DFT results

Formula & Symmetry & Case & Method & Remark & Result & observed \\
\hline
a-InGaZnO (In:Ga:Zn = 5:1:6) & - & O atom (bonded to 3 In; 3.54 Å from the defect) at an O vacancy holding one H (charge +1; as H on metal; the missing O was bonded to 4 In; nearest metals In at 1.9 Å, In at 2.3 Å, In at 2.3 Å, In at 2.4 Å and In at 3.8 Å) & r2SCAN & such values missed their lab check; a learned potential made the glass & quadrupole coupling C_Q of ¹⁷O 3.19 MHz; field-gradient asymmetry η 0.39 & - \\
low-density a-InGaZnO₄ model with ρ = 4.75 g·cm⁻³ & - & Zn atom (with a share of the trapped electrons; neighbours O at 1.87 and 1.93 Å; nearest metal In at 2.57 Å; 2.35 Å from the defect) at an O vacancy (charge 0; the missing O was bonded to 1 In, 1 Ga and 2 Zn; nearest metals Zn at 2.1 Å, Ga at 2.2 Å, In at 2.3 Å, Zn at 2.4 Å and Zn at 3.0 Å) & r²SCAN ΔSCF & not checked against measurements; a learned potential made the glass & core-level Zn 2p binding-energy shift (relative to its element's mean in the defect-free film) 0.05 eV & - \\
bixbyite In₂O₃ & Ia-3, no. 206 & N at an interstitial site, charge 0, spin 1/2, about C1 symmetry, nucleus: N with 1 O at 1.34 Å and 3 In at 2.13 to 2.40 Å, part of the defect and with the most spin & r²SCAN on HSE06 geometries & - & quadrupole coupling eQVzz/h of ¹⁴N -5.63 MHz; net spin on the atom (in its Voronoi cell) 0.541 electrons & - \\
ZB InAs & - & Sc replacing In, neutral charge state & HSE06 (partly with r²SCAN force constants) + T-matrix & not checked against measurements & resonant phonon-scattering frequency 2.5 THz & - \\
V_O + 2 H near the a-HfO₂/a-In₃GaZn₂O₈ interface & - & 2.9 Å into the a-In₃GaZn₂O₈ from interface 1 & TASK & one site in one model; the glass itself may hold the carrier; the passivant doesn't stay bonded at the defect; includes a wider rearrangement of the stack; the same calculation in HSE06 missed its lab check & transition level above valence band of amorphous In3GaZn2O8 (+4/+2) 1.21 eV & - \\
Pb/F co-substituted rutile TiO₂ (1 Ti-site Pb and 2 O-site F per 8 f.u.) & - & lowest-energy configuration found, relaxed at zero stress, space group Imm2, ideal rutile axes a ≤ b, single domain, clamped, 0 K & LDA & the same calculation in r2SCAN+rVV10 missed its lab check; undoped rutile TiO2 comes out much too soft & permittivity between fields of ±1 MV/cm (along b) 31.6; polarization induced by 1 MV/cm (along b, in the stiffer sense) 2.70 μC/cm²; energy density stored at 1 MV/cm (along b, in the stiffer sense) 1.35 J/cm³; polarization induced by 1 MV/cm (along b, in the softer sense) 2.72 μC/cm²; energy density stored at 1 MV/cm (along b, in the softer sense) 1.36 J/cm³ & - \\
(101) surface of α-cristobalite SiO₂ with 4.9 Q³ silanols/nm² & - & band of the bend of OH bonded to Si (4 modes per cell) at the reacting site after the step O-H* + SiMe3Cl → O-SiMe2Cl* + CH4, simulation cell of 1.6 nm² & PBEsol & not checked against measurements; the product may have lower forms & infrared intensity (per cell, field normal to the surface) 180 km/mol & - \\
C on Si's site near the interface of nitrided SiO2 on 4H-SiC(11-20) & - & 4H-SiC side of interface 2, depth 3.7 Å, site with 4 C neighbors & HISS & one site in one model; shallow levels aren't counted & stable charge with the Fermi level at the VBM of 4H-SiC 1 e; stable charge with the Fermi level at the CBM of 4H-SiC -1 e & - \\
Se(SiMe3)2 adsorbed on hydroxylated α-Al2O3(0001), with 15.3 bridging OH per nm² & - & molecular adsorption, coverage 0.73 nm⁻² & r²SCAN+rVV10 & - & deformation energy of the surface 0.02 eV; deformation energy of the adsorbate 0.10 eV; interaction energy of the deformed adsorbate and surface -1.00 eV; nonlocal dispersion term of the adsorption energy -0.55 eV & - \\
interstitial H in amorphous In-Ga-Zn-O with an In:Ga:Zn atomic ratio of 4:1:1 & - & number of atoms: 174, sample index: 1, Fermi level: CBM, reference: ½H₂ & DD-PBE0 & a learned potential made the glass; not checked against measurements; includes a lasting rearrangement of the glass & formation energy at the most stable site (charge -1, as a hydroxyl beside two trapped electrons) -0.02 eV & - \\
CdCl2-type CoCl₂ & R-3m, no. 166 & - & rev-vdW-DF2 & not checked against measurements; open d shells are described poorly without a U & formation energy -0.71 eV/atom & formation enthalpy = -77.8 kcal/mol (298 K) \\
Ru & P6₃/mmc, no. 194 & vacancy-trapped bromine, vacancies in thermal equilibrium, HBr and H₂ partial pressures of 1 bar each, neglecting compound formation & PBEsol on rescaled r²SCAN geometries & not checked against measurements & log10 of the solubility in Br atoms per host atom (100 °C) -60.3; log10 of the solubility in Br atoms per host atom (400 °C) -35.2; log10 of the solubility in Br atoms per host atom (800 °C) -23.5 & - \\
bare Cu(111) & - & reaction Hf(OiPr)4 → C12H27HfO4* + H* (by C-H scission; Hf(OiPr)4 = tetraisopropoxohafnium) at a full inhibitor layer of butanethiol (bound by BuSH → C4H9S* + ½ H2; 6.1 per nm²), less one molecule per cell,, 1.48 nm² cell, gas at 10 Pa & transition-state theory on optB88-vdW//r²SCAN+rVV10 & not checked against measurements; an unconfirmed saddle; with estimated vibrations & Arrhenius activation energy of the reaction from the adsorbed state (250 °C) 1.73 eV; log10 of the rate constant of the reaction from the adsorbed state in s⁻¹ (250 °C) -4.7; log10 of the reaction probability per collision (250 °C) -13.5 & - \\
vapor-phase elimination of atomic H from SnH₂Cl₂ to give SnHCl₂ & - & - & PBE0-D3(BJ)//ωB97X-D3(BJ) & not checked against measurements & bond dissociation energy at 0 K 2.90 eV & - \\
tetragonal PdO & - & cell and coordinates from the r²SCAN meta-GGA & PBEsol & it has a gap, or nearly one, in some functional, so may be no metal & product ρλ of resistivity and mean free path (constant mean free path, along a) 39.6 ×10⁻¹⁶ Ω m²; product ρλ of resistivity and mean free path (constant mean free path, along c) 63.4 ×10⁻¹⁶ Ω m²; product ρλ of resistivity and mean free path (constant mean free path, from the conductivity's mean over directions) 45.3 ×10⁻¹⁶ Ω m² & - \\
amorphous Ga₂O₃ (a-Ga₂O₃) & - & O atom (bonded to 3 Ga at 1.87 to 1.95 Å) (the 2nd highest in coupling of 3 such), melt-quench model no. 1, without defects & r²SCAN with semicore states & such values missed their lab check; a learned potential made the glass & quadrupole coupling C_Q of ¹⁷O 6.28 MHz & - \\